At the GGA-PBEsol level, the (10-10) face of ScCo2 in P63/mmc, #194 (8.2 Å thin film) shows a D(E) averaged from about 0.2 eV below to about 0.2 eV above E_F of 1.375 states/eV per atom, a DOS spin polarization near E_F of -54.72 % and a highest spin moment of any atom of 1.249 Bohr magnetons.
According to r²SCAN, SmRh2B2C in I4/mmm, #139 has a D(E) averaged from about 0.2 eV below to about 0.2 eV above E_F of 0.551 states/eV per atom, a DOS spin polarization near E_F of 34.06 % and a highest spin moment of any atom of 5.265 Bohr magnetons.
At the vdW-DF3-opt2 level, the (110) face of Pd2Au3CuSn6 in C2/m, #12 (12.3 Å thin film) shows a D(E) averaged from about 0.2 eV below to about 0.2 eV above E_F of 0.463 states/eV per atom.
According to GGA-PBEsol, the (100) face of VNi3 in Pmmn, #59 (6.1 Å thin film) has a D(E) averaged from about 0.2 eV below to about 0.2 eV above E_F of 0.686 states/eV per atom.
At the BEEF-vdW level, FeCo4 in I4/m, #87 shows a D(E) averaged from about 0.2 eV below to about 0.2 eV above E_F of 0.985 states/eV per atom, a DOS spin polarization near E_F of -74.27 % and a highest spin moment of any atom of 2.644 Bohr magnetons.
At the HSE level, the (101) face of HfTi2Si2 in P4/mbm, #127 (7.5 Å thin film) shows a D(E) averaged from about 0.2 eV below to about 0.2 eV above E_F of 0.562 states/eV per atom.
According to r²SCAN, the (100) face of VRu4Ge3 in I4/mmm, #139 (8.4 Å thin film) has a D(E) averaged from about 0.2 eV below to about 0.2 eV above E_F of 0.355 states/eV per atom and a highest spin moment of any atom of 0.000 Bohr magnetons.
At the r²SCAN level, the (100) surface of Y2PdGe in P21/m (10.8 Å film) shows a D(E) averaged from about 0.2 eV below to about 0.2 eV above E_F of 0.254 states/eV per atom.
According to r²SCAN, the (100) face of LaAg2SnGe in I4mm, #107 (6.6 Å thin film) has a D(E) averaged from about 0.2 eV below to about 0.2 eV above E_F of 0.435 states/eV per atom.
At the LDA level, the (010) face of TiNi2CuAl2 in Amm2, #38 (8.5 Å thin film) shows a D(E) averaged from about 0.2 eV below to about 0.2 eV above E_F of 0.682 states/eV per atom.
At the GGA-PBEsol level, the (11-20) face of SrYZn2Ga2 in P-3m1, #164 (4.4 Å thin film) (remark: doubtful) shows a D(E) averaged from about 0.2 eV below to about 0.2 eV above E_F of 0.718 states/eV per atom.
At the r2SCAN-L level, a slab cut parallel to the (10-10) plane of Sr2Pt3Zn6 (thickness ≈ 13 Å, indices referred to the ordered cell, Au substituted for the outermost Pt) shows a D(E) averaged from about 0.2 eV below to about 0.2 eV above E_F of 0.415 states/eV per atom.